Calculated properties

AlYO3 [P3m1], at 6 GPa by revPBE (remark: without LO-TO splitting) => highest Γ-point phonon frequency 739 cm-1
barium niobium zirconium oxide Ba2NbZrO6 [No. 123] by PBEsol (remark: without LO-TO splitting) => highest Γ-point phonon frequency 657 cm-1